First-principles data

[r2SCAN] amorphous gallium zinc oxide with an atomic Ga:Zn ratio of 1:1, O atom (bonded to 2 Ga and 2 Zn; to 2 Ga and 1 Zn without the defect; 3.12 Å from the defect) at an O vacancy (charge +2; the missing O was bonded to 1 Ga and 2 Zn; nearest metals Zn at 2.5 Å, Zn at 2.5 Å, Ga at 2.8 Å, Ga at 3.1 Å and Ga at 3.4 Å) (remark: not checked against measurements; a learned potential made the glass; includes a lasting rearrangement of the glass; without the cell's charged background, about 0.2 eV higher per unit of positive charge; with the core hole its sign may differ): initial-state ΔBE(O 1s) vs. the O mean in the defect-free film = 0.32 eV, initial-state O 1s core-level binding energy shift relative to the same atom in the defect-free structure = 0.33 eV
[LAK on r2SCAN geometries] amorphous In-Ga-Zn oxide (In:Ga:Zn = 4:1:1), Zn atom (bonded to 5 O at 1.94 to 2.41 Å), defect-free, quenched sample 5 (remark: such values missed their lab check; a learned potential made the glass): ⁶⁷Zn quadrupolar coupling constant C_Q = -13.8 MHz
[rev-vdW-DF2] a single Sb adatom on bare InP(110) (remark: not checked against measurements): energy change on adsorbing an isolated atom on the surface (negative if bound) = -2.181 eV
[HSE06] rutile GeO2 [P42/mnm], interstitial S, in the lowest form on its migration path (remark: a rival form or path lies close; not checked against measurements): lowest principal elastic dipole moment at charge +2 and EF = Ev (positive sign: defect expands the lattice) = 27.5 eV, intermediate principal value of the elastic dipole tensor (positive = expansive) for charge state +2, Fermi level at the VBM = 30.0 eV, maximum eigenvalue of the elastic dipole tensor Pij for q = +2 and EF = E_VBM (positive = expansive) = 39.7 eV
[HSE06 ΔSCF on r2SCAN+rVV10 geometries] hydroxylated (0001) surface of α-Al2O3 with a bridging OH density of 15.3 nm⁻², I atom (bonded to Al; accepting 2 H bonds from O; one of 3 alike) of intact adsorbed AlI3, coverage 0.73 per nm² (remark: its lab check passed, but had no case like this): I 3d5/2 core ionization energy (relative to the vacuum level of the surface with no adsorbate, calibrated using one experimental peak) = 622.70 eV
[r2SCAN] Sn-doped GaP (F-43m, 3.9×10²⁰ cm⁻³, 1.56% of Ga sites substituted), periodic array of neutral dopants, at the undoped r2SCAN lattice, site symmetry -43m (remark: not checked against measurements): average distance from Sn to its nearest neighbors = 2.506 angstrom, distance of Sn from the ideal lattice position = 0.00 angstrom, average first-nearest-neighbor (1NN) distance at the host site prior to substitution = 2.361 angstrom
[r2SCAN] amorphous In-Ga-Zn oxide (In:Ga:Zn = 3:2:1), H atom (neighbours Ga at 1.57 Å (which has 3 O), Zn at 1.82 Å (4 O); nearest O at 2.29 and 2.56 Å) at interstitial H (charge -1; as H on metal; nearest metals Ga at 1.6 Å, Zn at 1.8 Å, Ga at 2.9 Å, Ga at 3.2 Å and In at 3.4 Å) (remark: such values missed their lab check, which had only other elements; a learned potential made the glass; usually not the lowest form at this charge): nuclear quadrupole coupling constant C_Q of ²H = 0.079 MHz, asymmetry parameter η of the electric field gradient tensor = 0.30
[r2SCAN+rVV10] a shorted capacitor of wurtzite Zn0.67Mg0.33O (0001) between C-ended TiC(111) electrodes, 8 cation planes thick, ordered alloy with zigzag chains of the rarer cation, rock-salt TiC strained to fit the film, single domain, planes counted from the interface that the polarization points away from (remark: not checked against measurements; the electrode is strained by up to 6.1%; an electrode reconstructed; an interface reacted): local density of states at the Fermi energy in cation plane 7 = 0.0044 per eV per cation, local density of states at the Fermi energy in cation plane 8 = 0.0080 per eV per cation
[r2SCAN molecular dynamics] Si0.5Ge0.5(100)-(2×1), with one Cl on each dimer atom, one impact of a neutral 15 eV Ar atom, incident along the normal, on a line that passes 0.53 Å from Cl 2.0 Å above the top and 1.22 Å from Ge at the top, slab at 0 K (remark: not checked against measurements; one trajectory, not a mean): kinetic energy of the reflected argon atom = 3.56 eV, fraction of incident energy retained by the reflected Ar = 23.8 %, angle of emergence of the backscattered Ar from the normal = 50 degrees, deflection angle of the reflected Ar from its incoming direction = 130 degrees
[r2SCAN+rVV10] a free-standing (-111) film of 6 cation layers cut from monoclinic (P21/c) ZrO2, bare, doped with 1 Sn for Zr per 44 Å² cell, dopants in the second cation layer (remark: not checked against measurements): solution energy (taking up rutile SnO2 and giving off monoclinic ZrO2) = 0.482 eV per Sn, E_vac offset change vs. undoped film (dopant-side face − far face) = -0.01 eV
[r2SCAN] amorphous In-Zn oxide (In:Zn = 1:3), In atom (with a share of the trapped electrons; neighbours O at 2.20, 2.28, 2.29 and 2.31 Å; nearest metal Zn at 2.73 Å; 1.7 Å from the defect) at an O vacancy with one H 3.4 Å away (charge -1; as H on metal; the missing O was bonded to 3 In and 1 Zn; the metals nearest to the vacant site are In at 1.7 Å, Zn at 2.0 Å, Zn at 2.2 Å, Zn at 2.7 Å and Zn at 3.0 Å) (remark: a learned potential made the glass; it may ionize in a larger cell; metals trap two of the electrons, and in HSE06 such forms are almost never as stable as charge +1): excess s-electron population in the atomic sphere over that of the same atom in the absence of the defect = 0.21
[LDA] Janus monolayer of SnS-type PbGeTe2 with the GeTe half above and the PbTe half below, relaxed from a polar start (remark: not checked against measurements): effective charge from the dipole moment per metal atom divided by its polar displacement = 5.9 e